Computed values

When IrCo3Ge4 (space group #12) is calculated with r²SCAN, the average nearest-neighbor distance at the 10-coordinate Ir site is 2.550 Å.